Simulation summary

Q: What does DFT-r2SCAN give for crystalline AuIr on amorphous HfO2 (remark: a learned potential made the glass)?
A: The electrode work function (WF) after interface cleavage is 5.250 eV and the work of separation W_sep without relaxation is 1.398 J m-2.

Task: estimate the DFT-r2SCAN result for largely disordered Zn3Zr on amorphous ZrO2 with 4.5 O/nm² between them (remark: a learned potential made the glass).
Answer: electrode work function (WF) after interface cleavage 4.605 eV

Q: What does DFT-r2SCAN give for a crystalline HfZrN₂ electrode on amorphous ZrO₂, with 2 O/nm² at the interface (remark: a learned potential made the glass)?
A: The electrode work function (WF) after interface cleavage is 4.644 eV and the work of separation W_sep without relaxation is 4.552 J m-2.

Q: What does DFT-r2SCAN give for AlPt on amorphous HfO2 (remark: a learned potential made the glass)?
A: The electrode work function (WF) after interface cleavage is 4.385 eV and the work of separation W_sep without relaxation is 2.060 J m-2.

Task: estimate the DFT-r2SCAN result for Al3Ru on amorphous HfSiO4 (remark: a learned potential made the glass).
Answer: electrode work function (WF) after interface cleavage 4.133 eV and work of separation W_sep without relaxation 1.280 J m-2

Task: estimate the DFT-r2SCAN result for crystalline NbTaN2 on amorphous ZrO2 with 2 O/nm² between them (remark: a learned potential made the glass).
Answer: electrode work function (WF) after interface cleavage 5.057 eV and work of separation W_sep without relaxation 3.992 J m-2

Q: What does DFT-r2SCAN give for a crystalline TaWC₂ electrode on amorphous ZrO₂ (remark: a learned potential made the glass)?
A: The electrode work function (WF) after interface cleavage is 3.851 eV and the work of separation W_sep without relaxation is 1.921 J m-2.

Q: What does DFT-r2SCAN give for Ru3La on amorphous Al2O3 (remark: a learned potential made the glass)?
A: The electrode work function (WF) after interface cleavage is 2.535 eV and the work of separation W_sep without relaxation is 2.053 J m-2.

Q: What does DFT-r2SCAN give for a crystalline WC electrode on amorphous HfSiO₄, with 7 O/nm² at the interface (remark: a learned potential made the glass)?
A: The electrode work function (WF) after interface cleavage is 5.394 eV.

Q: What does DFT-r2SCAN give for a crystalline RuW electrode on amorphous Al₂O₃, with 2 O/nm² at the interface (remark: a learned potential made the glass)?
A: The electrode work function (WF) after interface cleavage is 5.015 eV and the work of separation W_sep without relaxation is 1.938 J m-2.

Task: estimate the DFT-r2SCAN result for a crystalline MoAlN₂ electrode on amorphous ZrO₂, with 7 O/nm² at the interface (remark: a learned potential made the glass).
Answer: electrode work function (WF) after interface cleavage 5.856 eV

Task: estimate the DFT-r2SCAN result for a crystalline HfTaC₂ electrode on amorphous ZrO₂, with 7 O/nm² at the interface (remark: a learned potential made the glass).
Answer: electrode work function (WF) after interface cleavage 5.226 eV

Task: estimate the DFT-r2SCAN result for a crystalline Nb₃HfN₄ electrode on amorphous ZrO₂, with 7 O/nm² at the interface (remark: a learned potential made the glass).
Answer: electrode work function (WF) after interface cleavage 6.352 eV

Task: estimate the DFT-r2SCAN result for a crystalline Ta₃Ni electrode on amorphous ZrO₂, with 4.5 O/nm² at the interface (remark: a learned potential made the glass).
Answer: electrode work function (WF) after interface cleavage 4.857 eV and work of separation W_sep without relaxation 3.661 J m-2

Q: What does DFT-r2SCAN give for Ni3Ir on amorphous HfSiO4 (remark: a learned potential made the glass)?
A: The electrode work function (WF) after interface cleavage is 4.416 eV and the work of separation W_sep without relaxation is 1.162 J m-2.

Q: What does DFT-r2SCAN give for a crystalline NbTaC₂ electrode on amorphous HfO₂, with 2 O/nm² at the interface (remark: a learned potential made the glass)?
A: The electrode work function (WF) after interface cleavage is 5.512 eV and the work of separation W_sep without relaxation is 3.515 J m-2.